[Ce(C4H5NO4)(H2O)6]+ (solvent: water), tricapped trigonal prismatic, doublet, ligand bound by 1 amine N and 2 carboxyl O; ligand, in any protonation state: iminodiacetate by ωB97M-V/SMD//B3LYP-D4 with no outer waters (remark: a structure keeps a stray imaginary mode) -> Wiberg index of the cerium–carboxyl oxygen bond 0.44, Wiberg bond order between cerium and the ligand's amine nitrogen 0.29, lowest Ce–H2O bond order (Wiberg) 0.26, maximum cerium–water bond order (Wiberg) 0.28